Compound & Space group & Method & B$_{0}$ [GPa] \\
\hline
BaIr2P2 & P3221 & r2SCAN meta-GGA & 136 \\
CsTb3Cu8Ge8 & P4/mmm & r2SCAN meta-GGA & 66 \\
ScPd$_{2}$ & P6$_{2}$22, hexagonal & r²SCAN+rVV10 & 148 \\
LuHfN$_{2}$ & R-3m, rhombohedral & r2SCAN meta-GGA & 236 \\
Sc$_{8}$Zr$_{7}$N$_{6}$ & R-3m, rhombohedral & r2SCAN meta-GGA & 119 \\
CaMgBe$_{4}$N$_{4}$ & P-3m1, trigonal & r2SCAN meta-GGA & 181 \\
Nb$_{5}$Tc$_{4}$Ir & P4/mmm, tetragonal & r2SCAN meta-GGA & 254 \\
Pt18Te17 & Cm & r²SCAN+rVV10 & 57 \\
Sc2SnS4 & C2/m & r²SCAN+rVV10 & 54 \\
Cs3Cu2AlMo4O16 & I-42d & r²SCAN+U & 24 \\
Ba$_{6}$Mg$_{2}$CrTaMo$_{2}$O$_{18}$ & Immm, orthorhombic & r²SCAN+U & 142 \\
WGa & P4/nmm, tetragonal & r2SCAN meta-GGA & 180 \\
Ho$_{2}$ReB$_{6}$ & Pbam, orthorhombic & r2SCAN meta-GGA & 219 \\
LiMoO$_{2}$ & P-1, triclinic & r2SCAN meta-GGA & 166 \\
Ba$_{5}$Y$_{8}$Mn$_{4}$O$_{21}$ & I4/m, tetragonal & r²SCAN+U & 124 \\
Mn$_{4}$CrO$_{8}$ & C2/m, monoclinic & r²SCAN+U & 102 \\
LiIn$_{5}$Se$_{4}$S$_{4}$ & P-42m, tetragonal & r²SCAN+rVV10 & 34 \\
Zr$_{2}$Co$_{3}$Sn$_{2}$ & Pn-3m, cubic & r2SCAN meta-GGA & 138 \\
KSn$_{2}$Ge$_{3}$ & Cmcm, orthorhombic & r2SCAN meta-GGA & 36 \\
TaMoC & P4/nmm, tetragonal & r2SCAN meta-GGA & 292 \\
LiNiSn & P63/mmc & r2SCAN meta-GGA & 86 \\
NbMoAl$_{6}$ & Cmmm, orthorhombic & r2SCAN meta-GGA & 144 \\
MgGa$_{26}$N$_{27}$ & F-43m, cubic & r2SCAN meta-GGA & 192 \\
HgOS & P1 & r²SCAN+rVV10 & 29 \\
PbMnF$_{8}$ & C2/m, monoclinic & r²SCAN+rVV10 & 28 \\
orthorhombic NaBaLaSiO5 & Ima2, orthorhombic & r2SCAN meta-GGA & 81 \\
NaZr$_{2}$(AsO$_{4}$)$_{3}$ (sodium zirconium arsenate) & R-3c, rhombohedral & r2SCAN meta-GGA & 83 \\
Li$_{12}$Mo$_{5}$O$_{20}$(AsO$_{4}$) & P1, triclinic & r2SCAN meta-GGA & 46 \\
Sn$_{8}$TeS$_{7}$ & R3, rhombohedral & r²SCAN+rVV10 & 28 \\
Fe$_{4}$Pt$_{3}$Au & P4/mmm, tetragonal & r2SCAN meta-GGA & 203 \\
CsIr$_{2}$Al$_{9}$ & I4$_{1}$/amd, tetragonal & r2SCAN meta-GGA & 93 \\
Zr$_{2}$Se$_{3}$S$_{3}$ & P2$_{1}$/m, monoclinic & r2SCAN meta-GGA & 29 \\